Relaxed structures from a DFT study of SiMe3Cl adsorbed on GaAs(100)-(2×2), ending in As-S pairs

They can include metastable forms and reference structures, such as a clean host or a free molecule. Learned potentials proposed many of the starting structures, and made any amorphous part.

A slab (As36C3ClGa32H13S4Si), relaxed in r2SCAN+rVV10 with the first 36 atoms held:
90
Lattice="11.2952 0 0 0 11.2952 0 0 0 34" pbc="T T F"
H 3.928 4 5
H 10.191 4.471 5
H 9.575 9.648 5
H 4.544 10.119 5
As 6.583 0.917 6.046
As 1.889 1.906 6.046
As 0.935 6.565 6.046
As 7.536 7.554 6.046
As 3.643 3.648 6.442
As 10.476 4.823 6.442
As 9.291 9.296 6.442
As 4.828 10.471 6.442
Ga 2.82 0.202 7.57
Ga 5.652 2.622 7.57
Ga 0.201 2.829 7.589
Ga 2.623 5.642 7.589
Ga 8.467 5.849 7.57
Ga 0.004 8.27 7.57
Ga 5.848 8.477 7.589
Ga 8.271 11.29 7.589
As 9.883 1.412 8.9
As 7.059 4.236 8.859
As 4.236 7.059 8.9
As 1.412 9.883 8.859
As 4.236 1.412 9.121
As 9.883 7.059 9.121
As 1.412 4.236 9.159
As 7.059 9.883 9.159
Ga 0 0 10.432
Ga 5.648 0 10.432
Ga 2.824 2.824 10.432
Ga 8.471 2.824 10.432
Ga 0 5.648 10.432
Ga 5.648 5.648 10.432
Ga 2.824 8.471 10.432
Ga 8.471 8.471 10.432
As 1.454 1.361 11.844
As 7.017 1.464 11.846
As 4.302 4.178 11.844
As 9.818 4.292 11.844
As 7.105 7.005 11.845
As 1.368 7.111 11.845
As 9.948 9.827 11.844
As 4.171 9.942 11.84
Ga 8.496 0.001 13.091
Ga 11.271 2.824 13.09
Ga 2.844 5.644 13.087
Ga 5.628 8.475 13.08
Ga 5.661 2.831 13.426
Ga 8.453 5.63 13.427
Ga 0.017 8.484 13.425
Ga 2.813 11.29 13.419
As 9.882 1.415 14.435
As 1.419 4.225 14.4
As 4.234 7.066 14.417
As 7.055 9.887 14.395
As 4.237 1.408 14.906
As 7.057 4.23 14.949
As 9.882 7.055 14.901
As 1.417 9.891 14.936
Ga 0.228 5.53 16.042
Ga 8.245 8.586 16.041
Ga 11.194 0.237 16.078
Ga 8.579 2.583 16.095
Ga 2.603 2.931 16.071
Ga 5.535 5.889 16.061
Ga 2.941 8.252 16.067
Ga 5.873 11.176 16.067
S 10.432 3.694 17.231
S 3.668 4.811 17.21
S 4.788 9.333 17.234
S 9.361 10.405 17.21
As 7.693 0.738 17.586
As 0.794 2.051 17.592
As 2.019 6.447 17.559
As 6.444 7.691 17.569
Cl 4.513 1.633 18.706
H 6.177 4.541 18.766
H 7.441 3.352 19.156
C 6.597 3.918 19.558
H 3.438 4.412 20.24
Si 5.3 2.799 20.279
H 6.986 4.587 20.332
H 6.818 1.002 21.009
C 3.869 3.743 20.987
H 3.085 3.066 21.332
C 6.031 1.59 21.483
H 4.196 4.347 21.837
H 5.272 0.903 21.861
H 6.467 2.119 22.334

A slab (As36C3ClGa32H13S4Si), relaxed in r2SCAN+rVV10 with the first 36 atoms held:
90
Lattice="11.2952 0 0 0 11.2952 0 0 0 34" pbc="T T F"
H 3.928 4 5
H 10.191 4.471 5
H 9.575 9.648 5
H 4.544 10.119 5
As 6.583 0.917 6.046
As 1.889 1.906 6.046
As 0.935 6.565 6.046
As 7.536 7.554 6.046
As 3.643 3.648 6.442
As 10.476 4.823 6.442
As 9.291 9.296 6.442
As 4.828 10.471 6.442
Ga 2.82 0.202 7.57
Ga 5.652 2.622 7.57
Ga 0.201 2.829 7.589
Ga 2.623 5.642 7.589
Ga 8.467 5.849 7.57
Ga 0.004 8.27 7.57
Ga 5.848 8.477 7.589
Ga 8.271 11.29 7.589
As 9.883 1.412 8.9
As 7.059 4.236 8.859
As 4.236 7.059 8.9
As 1.412 9.883 8.859
As 4.236 1.412 9.121
As 9.883 7.059 9.121
As 1.412 4.236 9.159
As 7.059 9.883 9.159
Ga 0 0 10.432
Ga 5.648 0 10.432
Ga 2.824 2.824 10.432
Ga 8.471 2.824 10.432
Ga 0 5.648 10.432
Ga 5.648 5.648 10.432
Ga 2.824 8.471 10.432
Ga 8.471 8.471 10.432
As 1.457 1.358 11.844
As 7.015 1.464 11.846
As 4.301 4.18 11.845
As 9.818 4.294 11.84
As 7.101 7.009 11.845
As 1.369 7.112 11.846
As 9.949 9.826 11.844
As 4.171 9.94 11.844
Ga 11.275 2.826 13.081
Ga 2.847 5.649 13.091
Ga 5.624 8.472 13.091
Ga 8.491 11.292 13.088
Ga 5.665 2.837 13.425
Ga 8.46 5.643 13.42
Ga 0.012 8.478 13.426
Ga 2.805 11.278 13.426
As 9.881 1.418 14.419
As 1.406 4.24 14.395
As 4.233 7.063 14.434
As 7.067 9.873 14.401
As 4.234 1.409 14.901
As 7.064 4.244 14.937
As 9.883 7.056 14.906
As 1.408 9.878 14.948
Ga 2.596 2.939 16.041
Ga 5.875 11.178 16.042
Ga 11.181 0.24 16.064
Ga 8.588 2.604 16.069
Ga 0.224 5.53 16.067
Ga 5.544 5.885 16.078
Ga 2.93 8.232 16.093
Ga 8.25 8.579 16.074
S 10.435 3.686 17.235
S 3.709 4.76 17.212
S 4.78 9.344 17.23
S 9.315 10.459 17.218
As 7.665 0.8 17.561
As 0.797 2.044 17.569
As 2.043 6.388 17.585
As 6.437 7.701 17.591
Cl 10.138 7.271 18.702
H 0.482 10.224 18.913
H 1.725 8.983 19.197
C 0.902 9.539 19.652
Si 10.887 8.403 20.319
H 9.021 10.01 20.268
H 1.319 10.143 20.464
H 1.094 6.59 21.041
C 9.44 9.332 21.014
H 8.652 8.651 21.338
C 0.292 7.164 21.509
H 10.821 6.464 21.847
H 9.752 9.927 21.877
H 0.704 7.669 22.387

A slab (As36C3ClGa32H13S4Si), relaxed in r2SCAN+rVV10 with the first 36 atoms held:
90
Lattice="11.2952 0 0 0 11.2952 0 0 0 34" pbc="T T F"
H 3.928 4 5
H 10.191 4.471 5
H 9.575 9.648 5
H 4.544 10.119 5
As 6.583 0.917 6.046
As 1.889 1.906 6.046
As 0.935 6.565 6.046
As 7.536 7.554 6.046
As 3.643 3.648 6.442
As 10.476 4.823 6.442
As 9.291 9.296 6.442
As 4.828 10.471 6.442
Ga 2.82 0.202 7.57
Ga 5.652 2.622 7.57
Ga 0.201 2.829 7.589
Ga 2.623 5.642 7.589
Ga 8.467 5.849 7.57
Ga 0.004 8.27 7.57
Ga 5.848 8.477 7.589
Ga 8.271 11.29 7.589
As 9.883 1.412 8.9
As 7.059 4.236 8.859
As 4.236 7.059 8.9
As 1.412 9.883 8.859
As 4.236 1.412 9.121
As 9.883 7.059 9.121
As 1.412 4.236 9.159
As 7.059 9.883 9.159
Ga 0 0 10.432
Ga 5.648 0 10.432
Ga 2.824 2.824 10.432
Ga 8.471 2.824 10.432
Ga 0 5.648 10.432
Ga 5.648 5.648 10.432
Ga 2.824 8.471 10.432
Ga 8.471 8.471 10.432
As 1.457 1.359 11.844
As 7.015 1.463 11.845
As 4.301 4.179 11.844
As 9.815 4.294 11.839
As 7.101 7.01 11.845
As 1.368 7.113 11.845
As 9.947 9.827 11.845
As 4.171 9.941 11.843
Ga 8.493 0.001 13.091
Ga 11.266 2.82 13.079
Ga 2.851 5.653 13.087
Ga 5.623 8.473 13.09
Ga 5.667 2.838 13.425
Ga 8.448 5.631 13.42
Ga 0.014 8.483 13.426
Ga 2.813 11.287 13.425
As 9.878 1.418 14.43
As 1.401 4.241 14.38
As 4.246 7.054 14.435
As 7.054 9.887 14.401
As 4.239 1.415 14.91
As 7.062 4.234 14.943
As 9.874 7.057 14.9
As 1.416 9.886 14.938
Ga 2.579 2.939 16.031
Ga 0.217 5.531 16.042
Ga 11.181 0.229 16.069
Ga 8.587 2.599 16.093
Ga 5.542 5.87 16.096
Ga 2.94 8.245 16.07
Ga 8.233 8.577 16.053
Ga 5.885 11.188 16.07
S 10.438 3.695 17.233
S 3.649 4.795 17.202
S 4.784 9.345 17.233
S 9.35 10.402 17.211
As 7.717 0.769 17.587
As 0.792 2.046 17.569
As 2.01 6.438 17.558
As 6.432 7.692 17.592
H 3.972 2.194 18.606
Cl 6.794 3.933 18.779
H 5.113 0.95 19.164
C 4.503 1.802 19.476
H 3.889 4.946 20.14
H 3.753 1.435 20.184
Si 5.541 3.124 20.272
C 4.524 4.531 20.924
H 7.319 1.641 21.102
H 5.16 5.331 21.308
C 6.683 2.41 21.548
H 3.881 4.186 21.738
H 7.328 3.178 21.979
H 6.111 1.949 22.358

A slab (As36C3ClGa32H13S4Si), relaxed in r2SCAN+rVV10 with the first 36 atoms held:
90
Lattice="11.2952 0 0 0 11.2952 0 0 0 34" pbc="T T F"
H 3.928 4 5
H 10.191 4.471 5
H 9.575 9.648 5
H 4.544 10.119 5
As 6.583 0.917 6.046
As 1.889 1.906 6.046
As 0.935 6.565 6.046
As 7.536 7.554 6.046
As 3.643 3.648 6.442
As 10.476 4.823 6.442
As 9.291 9.296 6.442
As 4.828 10.471 6.442
Ga 2.82 0.202 7.57
Ga 5.652 2.622 7.57
Ga 0.201 2.829 7.589
Ga 2.623 5.642 7.589
Ga 8.467 5.849 7.57
Ga 0.004 8.27 7.57
Ga 5.848 8.477 7.589
Ga 8.271 11.29 7.589
As 9.883 1.412 8.9
As 7.059 4.236 8.859
As 4.236 7.059 8.9
As 1.412 9.883 8.859
As 4.236 1.412 9.121
As 9.883 7.059 9.121
As 1.412 4.236 9.159
As 7.059 9.883 9.159
Ga 0 0 10.432
Ga 5.648 0 10.432
Ga 2.824 2.824 10.432
Ga 8.471 2.824 10.432
Ga 0 5.648 10.432
Ga 5.648 5.648 10.432
Ga 2.824 8.471 10.432
Ga 8.471 8.471 10.432
As 1.456 1.359 11.846
As 7.017 1.461 11.844
As 4.303 4.178 11.84
As 9.818 4.293 11.844
As 7.103 7.008 11.846
As 1.367 7.112 11.845
As 9.948 9.826 11.844
As 4.172 9.94 11.845
Ga 11.268 2.819 13.088
Ga 2.852 5.651 13.081
Ga 5.625 8.471 13.091
Ga 8.495 11.294 13.09
Ga 5.669 2.839 13.419
Ga 8.451 5.633 13.425
Ga 0.011 8.48 13.426
Ga 2.81 11.284 13.426
As 9.873 1.418 14.434
As 1.419 4.233 14.383
As 4.241 7.053 14.43
As 7.063 9.881 14.401
As 4.244 1.415 14.902
As 7.056 4.235 14.941
As 9.878 7.057 14.911
As 1.41 9.881 14.939
Ga 2.604 2.941 16.043
Ga 0.241 5.534 16.036
Ga 11.178 0.227 16.068
Ga 8.576 2.6 16.097
Ga 5.532 5.871 16.093
Ga 2.939 8.242 16.069
Ga 8.233 8.579 16.068
Ga 5.886 11.189 16.056
S 10.466 3.678 17.208
S 3.677 4.779 17.235
S 4.772 9.362 17.215
S 9.335 10.419 17.231
As 7.689 0.778 17.593
As 0.81 2.033 17.56
As 2.029 6.429 17.57
As 6.407 7.701 17.587
Cl 7.233 4.438 18.714
H 10.161 6.09 18.887
H 8.939 7.313 19.303
C 9.516 6.467 19.684
H 10.02 3.268 20.177
Si 8.405 5.124 20.329
H 10.161 6.837 20.486
C 9.348 3.651 20.947
H 8.669 2.847 21.239
H 6.608 6.593 21.155
C 7.196 5.776 21.577
H 9.948 3.922 21.819
H 6.507 4.995 21.903
H 7.722 6.154 22.457
